r2SCAN meta-GGA predicts that an O atom (bonded to 2 In and 1 Zn; to 1 In, 1 Ga and 2 Zn without the defect; 2.15 Å from the defect) at an O vacancy holding one H (charge +1; as H on metal; the missing O was bonded to 2 In, 1 Ga and 1 Zn; nearest metals In at 1.8 Å, Zn at 2.2 Å, Ga at 2.2 Å, In at 2.5 Å and Zn at 3.4 Å) in amorphous phase of In-Ga-Zn-O with 1:3:6 cation stoichiometry (remark: such values missed their lab check; a learned potential made the glass; includes a lasting rearrangement of the glass) has a ¹⁷O quadrupolar coupling constant C_Q of 4.97 MHz and an EFG asymmetry parameter η of 0.42.
HSE06 on r²SCAN geometries predicts that an O atom (bonded to 2 Ga and 1 Zn; 3.60 Å from the defect) at an O vacancy holding one H (charge -1; as H on metal; the missing O was bonded to 2 Ga and 1 Zn; nearest metals Ga at 1.4 Å, Zn at 1.5 Å, Ga at 2.1 Å, Zn at 3.1 Å and Ga at 3.3 Å) in a-Ga-Zn-O (cation ratio Ga:Zn = 2:1) (remark: such values missed their lab check; a learned potential made the glass; metals trap two of the electrons, and in HSE06 such forms are almost never as stable as charge +1; the sign means little, as η is near 1) has a ¹⁷O quadrupolar coupling constant C_Q of -5.57 MHz.
HSE06 on r²SCAN geometries gives an O atom (bonded to 1 In, 1 Ga and 1 Zn; 2.60 Å from the defect) at an O vacancy holding two H (charge 0; as two H on metals; the missing O was bonded to 1 In, 2 Ga and 1 Zn; nearest metals Zn at 1.9 Å, Ga at 2.0 Å, In at 2.2 Å, Ga at 3.0 Å and Ga at 3.2 Å) in amorphous phase of In-Ga-Zn-O with 1:2:1 cation stoichiometry (remark: such values missed their lab check; a learned potential made the glass; includes a lasting rearrangement of the glass) a ¹⁷O quadrupolar coupling constant C_Q of 5.29 MHz.
r2SCAN meta-GGA gives an O atom (neighbours Ga at 1.82 Å (which has 4 O), Zn at 1.92 Å (4 O), Zn at 2.01 Å (4 O); 3.04 Å from the defect) at an O vacancy holding two H (charge 0; as two H on metals; the missing O was bonded to 1 Ga and 3 Zn; nearest metals Zn at 1.7 Å, Zn at 1.9 Å, Zn at 2.5 Å, Ga at 3.1 Å and In at 3.4 Å) in amorphous InGaZnO4 (remark: such values missed their lab check; a learned potential made the glass) a ¹⁷O quadrupolar coupling constant C_Q of 4.89 MHz and an EFG asymmetry parameter η of 0.81.
r2SCAN meta-GGA predicts that an O atom (bonded to 4 Zn; to 1 In and 3 Zn without the defect; 3.36 Å from the defect) at interstitial H (charge -1; as a hydroxyl; nearest metals Zn at 2.5 Å, In at 2.5 Å, Zn at 2.6 Å, Zn at 2.6 Å and In at 2.7 Å) in amorphous phase of In-Ga-Zn-O with 1:1:4 cation stoichiometry (remark: such values missed their lab check; a learned potential made the glass; it may ionize in a larger cell; metals trap two of the electrons, and in HSE06 such forms are almost never as stable as charge +1; includes a lasting rearrangement of the glass) has a ¹⁷O quadrupolar coupling constant C_Q of 3.54 MHz and an EFG asymmetry parameter η of 0.39.
HSE06 on r²SCAN geometries gives an O atom (bonded to 2 In and 1 Zn; 3.73 Å from the defect) at interstitial H (charge -1; as a hydroxyl; nearest metals In at 2.5 Å, In at 2.6 Å, Zn at 2.6 Å, Zn at 2.7 Å and In at 2.9 Å) in amorphous phase of In-Ga-Zn-O with 5:1:6 cation stoichiometry (remark: such values missed their lab check; a learned potential made the glass; it may ionize in a larger cell; metals trap two of the electrons, and in HSE06 such forms are almost never as stable as charge +1; includes a lasting rearrangement of the glass) a ¹⁷O quadrupolar coupling constant C_Q of 3.61 MHz.
r2SCAN meta-GGA gives an O atom (neighbours Ga at 1.80 Å (which has 4 O), In at 2.06 Å (4 O), Zn at 2.06 Å (5 O); 3.22 Å from the defect) at an O vacancy (charge 0; the missing O was bonded to 3 In and 1 Ga; nearest metals Ga at 1.6 Å, In at 1.8 Å, In at 2.4 Å, In at 2.7 Å and In at 3.4 Å) in amorphous phase of In-Ga-Zn-O with 3:1:1 cation stoichiometry (remark: such values missed their lab check; a learned potential made the glass) a ¹⁷O quadrupolar coupling constant C_Q of 4.97 MHz and an EFG asymmetry parameter η of 0.64.
r2SCAN meta-GGA gives an O atom (bonded to 1 In and 2 Ga; 3.28 Å from the defect) at interstitial H (charge -1; as a hydroxyl; nearest metals Ga at 2.5 Å, In at 2.5 Å, Ga at 2.6 Å, Ga at 3.0 Å and Ga at 3.0 Å) in amorphous In-Ga-Zn oxide (In:Ga:Zn = 2:3:1) (remark: such values missed their lab check; a learned potential made the glass; it may ionize in a larger cell; metals trap two of the electrons, and in HSE06 such forms are almost never as stable as charge +1) a ¹⁷O quadrupolar coupling constant C_Q of 5.16 MHz and an EFG asymmetry parameter η of 0.56.
HSE06 on r²SCAN geometries predicts that an O atom (bonded to 2 In and 2 Zn; 2.68 Å from the defect) at interstitial H (charge -1; as H on metal; nearest metals Zn at 1.7 Å, In at 1.8 Å, Zn at 3.0 Å, In at 3.2 Å and In at 3.3 Å) in a-In-Zn-O (cation ratio In:Zn = 2:1) (remark: such values missed their lab check; a learned potential made the glass; usually not the lowest form at this charge) has a ¹⁷O quadrupolar coupling constant C_Q of 2.69 MHz.
LAK on r²SCAN geometries predicts that an O atom (bonded to 3 Ga at 1.83 to 2.07 Å) in amorphous Ga2O3 (defect-free, melt-quenched sample 1) (remark: such values missed their lab check; a learned potential made the glass) has a ¹⁷O quadrupolar coupling constant C_Q of 6.44 MHz.
HSE06 on r²SCAN geometries predicts that an O atom (bonded to 2 In and 2 Zn at 1.96 to 2.18 Å) in amorphous In-Ga-Zn oxide (In:Ga:Zn = 3:1:2) (defect-free, quenched sample 4) (remark: such values missed their lab check; a learned potential made the glass) has a ¹⁷O quadrupolar coupling constant C_Q of 1.91 MHz.
LAK on r²SCAN geometries predicts that an O atom (bonded to 1 In and 3 Zn; 3.47 Å from the defect) at interstitial H (charge -1; as a hydroxyl; nearest metals Zn at 2.3 Å, Zn at 2.4 Å, Zn at 2.5 Å, In at 2.8 Å and Zn at 3.0 Å) in a-In-Zn-O (cation ratio In:Zn = 1:2) (remark: such values missed their lab check; a learned potential made the glass; metals trap two of the electrons, and in HSE06 such forms are almost never as stable as charge +1) has a ¹⁷O quadrupolar coupling constant C_Q of 2.12 MHz.
LAK on r²SCAN geometries predicts that an O atom (bonded to 2 In, 1 Ga and 1 Zn; 3.03 Å from the defect) at interstitial H (charge -1; as H on metal; nearest metals In at 1.9 Å, In at 2.0 Å, Ga at 2.8 Å, Ga at 3.0 Å and In at 3.5 Å) in amorphous phase of In-Ga-Zn-O with 3:2:1 cation stoichiometry (remark: such values missed their lab check; a learned potential made the glass; the structure isn't a minimum in HSE06; usually not the lowest form at this charge) has a ¹⁷O quadrupolar coupling constant C_Q of -3.69 MHz.
LAK on r²SCAN geometries predicts that an O atom (bonded to 3 Ga; 3.34 Å from the defect) at an O vacancy (charge +2; the missing O was bonded to 1 In, 1 Ga and 1 Zn; nearest metals Zn at 2.4 Å, In at 2.9 Å, Ga at 3.2 Å, Ga at 3.3 Å and Ga at 3.4 Å) in amorphous phase of In-Ga-Zn-O with 1:3:2 cation stoichiometry (remark: such values missed their lab check; a learned potential made the glass) has a ¹⁷O quadrupolar coupling constant C_Q of 5.11 MHz.
r2SCAN meta-GGA gives an O atom (bonded to 3 In and 1 Zn; 2.72 Å from the defect) at an O vacancy holding two H (charge 0; as two H on metals; the missing O was bonded to 4 In; nearest metals In at 2.1 Å, In at 2.1 Å, In at 2.3 Å, In at 2.5 Å and In at 3.5 Å) in amorphous In-Zn oxide (In:Zn = 1:1) (remark: such values missed their lab check; a learned potential made the glass; includes a lasting rearrangement of the glass; the sign means little, as η is near 1) a ¹⁷O quadrupolar coupling constant C_Q of 1.53 MHz and an EFG asymmetry parameter η of 1.
r2SCAN meta-GGA gives an O atom (bonded to 4 Zn; 3.29 Å from the defect) at an O vacancy holding one H (charge -1; as H on metal; the missing O was bonded to 2 Ga and 2 Zn; nearest metals Zn at 1.9 Å, Ga at 2.1 Å, Ga at 2.1 Å, Zn at 2.2 Å and Zn at 3.2 Å) in a-Ga-Zn-O (cation ratio Ga:Zn = 1:1) (remark: such values missed their lab check; a learned potential made the glass; metals trap two of the electrons, and in HSE06 such forms are almost never as stable as charge +1) a ¹⁷O quadrupolar coupling constant C_Q of -1.52 MHz and an EFG asymmetry parameter η of 0.41.